First-principles data

Calculations on CdHg3Se4 (cadmium mercury selenide) (#215) with GGA-PBE (remark: doubtful) yield a Voigt–Reuss–Hill shear modulus of 11.96 GPa, a Young's modulus (Voigt–Reuss–Hill average) of 32.84 GPa, a second-order elastic constant C11 of 51.21 GPa, a second-order elastic constant C12 of 39.03 GPa, a second-order elastic constant C44 of 18.75 GPa and an isotropic Poisson ratio (VRH) of 0.373.

With PET-OMat-S (machine-learned potential), we obtain for Y2ScInN4 (yttrium scandium indium nitride) (#12) a Voigt–Reuss–Hill shear modulus of 98.15 GPa, a Young's modulus (Voigt–Reuss–Hill average) of 244.8 GPa, an isotropic Poisson ratio (VRH) of 0.247, a vL (polycrystal) of 6.953 km s⁻¹, a transverse sound velocity vt of the polycrystalline aggregate of 4.031 km s⁻¹ and a Debye temperature from elastic constants of 559.0 K.

With PET-OMat-S (machine-learned potential), we obtain for MgCdCo4O8 (magnesium cadmium cobalt oxide) (#216) a Voigt–Reuss–Hill shear modulus of 57.97 GPa, a Young's modulus (Voigt–Reuss–Hill average) of 157.5 GPa, a frequency of the highest optical mode at Γ in the computed cell of 740.6 cm^-1 and an enthalpy of mixing ΔH_mix from the Fd-3m end members CdCo2O4 and MgCo2O4 of 14.16 meV atom⁻¹.

With PET-OMat-S (machine-learned potential), we obtain for In4GaSbAs4 (Imm2) a Voigt–Reuss–Hill shear modulus of 25.82 GPa, a Young's modulus (Voigt–Reuss–Hill average) of 65.52 GPa, a frequency of the highest optical mode at Γ in the computed cell of 226.8 cm^-1, an enthalpy of mixing ΔH_mix from the Imm2 end members In4GaSb5 and In4GaAs5 of 0.441 meV atom⁻¹, an isotropic Poisson ratio (VRH) of 0.269 and a HV (empirical estimate) of 3.899 GPa.

With PBE+D3(BJ), we obtain for HgZnSeTe (#156) a Voigt–Reuss–Hill shear modulus of 13.58 GPa, a Young's modulus (Voigt–Reuss–Hill average) of 37.51 GPa, a second-order elastic constant C11 of 69.54 GPa, a second-order elastic constant C12 of 44.85 GPa, a second-order elastic constant C13 of 38.59 GPa and a second-order elastic constant C33 of 91.72 GPa.

Calculations on Ni2GeSi (#4) with MACE-MPA-0 (machine-learned potential) yield a Voigt–Reuss–Hill shear modulus of 44.60 GPa, a Young's modulus (Voigt–Reuss–Hill average) of 122.2 GPa, an isotropic Poisson ratio (VRH) of 0.370, a vL (polycrystal) of 5.372 km s⁻¹, a transverse sound velocity vt of the polycrystalline aggregate of 2.442 km s⁻¹ and a Debye temperature from elastic constants of 356.9 K.

With PET-OMat-S (machine-learned potential), we obtain for Nb2Mo2Se3S3 (Pm) a Voigt–Reuss–Hill shear modulus of 43.45 GPa, a Young's modulus (Voigt–Reuss–Hill average) of 108.8 GPa, a frequency of the highest optical mode at Γ in the computed cell of 407.6 cm^-1, an enthalpy of mixing ΔH_mix from the P21/m end members NbMoSe3 and NbMoS3 of 11.38 meV atom⁻¹, an isotropic Poisson ratio (VRH) of 0.252 and a vL (polycrystal) of 4.574 km s⁻¹.

Calculations on Pd2NiIr5Si8 (palladium nickel iridium silicide) (#8) with MACE-MPA-0 (machine-learned potential) yield a Voigt–Reuss–Hill shear modulus of 83.88 GPa, a Young's modulus (Voigt–Reuss–Hill average) of 218.4 GPa, a frequency of the highest optical mode at Γ in the computed cell of 415.0 cm^-1 and an enthalpy of mixing ΔH_mix from the Pm end members PdNi3Si4 and PdIr3Si4 of -9.102 meV atom⁻¹.

Calculations on Cd6Zn3HgSe2Te8 (C2) with Stillinger-Weber (force field) yield a Voigt–Reuss–Hill shear modulus of 20.99 GPa, a Young's modulus (Voigt–Reuss–Hill average) of 54.88 GPa, a frequency of the highest optical mode at Γ in the computed cell of 262.2 cm^-1, an enthalpy of mixing ΔH_mix from the I-4m2 end members Cd3Hg2SeTe4 and Cd3Zn2SeTe4 of 0.809 meV atom⁻¹, an isotropic Poisson ratio (VRH) of 0.308 and a vL (polycrystal) of 3.535 km s⁻¹.

With MACE-MPA-0+D3(BJ) (machine-learned potential), we obtain for Y4CaCdSe8 (yttrium calcium cadmium selenide) (#216) a Voigt–Reuss–Hill shear modulus of 7.94 GPa, a Young's modulus (Voigt–Reuss–Hill average) of 22.54 GPa, a frequency of the highest optical mode at Γ in the computed cell of 221.7 cm^-1 and an enthalpy of mixing ΔH_mix from the Fd-3m end members Y2CaSe4 and Y2CdSe4 of 4.107 meV atom⁻¹.

Calculations on chalcopyrite CdSiAs2 (#122) with GGA-PBEsol yield a Voigt–Reuss–Hill shear modulus of 32.44 GPa, a Young's modulus (Voigt–Reuss–Hill average) of 83.85 GPa, a second-order elastic constant C11 of 100.7 GPa, a second-order elastic constant C12 of 50.62 GPa, a second-order elastic constant C13 of 54.17 GPa and a second-order elastic constant C33 of 86.87 GPa.

Calculations on NaLiTaNbO6 (R3) with MACE-MPA-0 (machine-learned potential) yield a Voigt–Reuss–Hill shear modulus of 56.15 GPa, a Young's modulus (Voigt–Reuss–Hill average) of 139.7 GPa, a second-order elastic constant C11 of 170.9 GPa, a second-order elastic constant C12 of 39.80 GPa, a second-order elastic constant C13 of 52.05 GPa and a second-order elastic constant C33 of 190.1 GPa.

With GGA-PBEsol, we obtain for Ca3Ag3AsP2 (#174) (remark: doubtful) a Voigt–Reuss–Hill shear modulus of 45.49 GPa, a Young's modulus (Voigt–Reuss–Hill average) of 113.5 GPa, an isotropic Poisson ratio (VRH) of 0.248, a vL (polycrystal) of 4.987 km s⁻¹, a transverse sound velocity vt of the polycrystalline aggregate of 2.887 km s⁻¹ and a Debye temperature from elastic constants of 353.6 K.

With MACE-MPA-0 (machine-learned potential), we obtain for ZrTi4N5 (zirconium titanium nitride) (#71) a Voigt–Reuss–Hill shear modulus of 139.2 GPa, a Young's modulus (Voigt–Reuss–Hill average) of 351.3 GPa, an isotropic Poisson ratio (VRH) of 0.262, a vL (polycrystal) of 8.658 km s⁻¹, a transverse sound velocity vt of the polycrystalline aggregate of 4.915 km s⁻¹ and a Debye temperature from elastic constants of 751.0 K.

Calculations on Mn2FeCoPd2Ni10 (#139) with PET-OMat-S (machine-learned potential) yield a Voigt–Reuss–Hill shear modulus of 84.71 GPa, a Young's modulus (Voigt–Reuss–Hill average) of 219.6 GPa, a frequency of the highest optical mode at Γ in the computed cell of 281.8 cm^-1 and an enthalpy of mixing ΔH_mix from the P4/mmm end members MnFePdNi5 and MnCoPdNi5 of 0.387 meV atom⁻¹.

With GGA-PBEsol, we obtain for Li4AgCl3Br2 (#71) a Voigt–Reuss–Hill shear modulus of 16.60 GPa, a Young's modulus (Voigt–Reuss–Hill average) of 42.99 GPa, a frequency of the highest optical mode at Γ in the computed cell of 339.5 cm^-1, an isotropic Poisson ratio (VRH) of 0.295, a vL (polycrystal) of 4.000 km s⁻¹ and a transverse sound velocity vt of the polycrystalline aggregate of 2.156 km s⁻¹.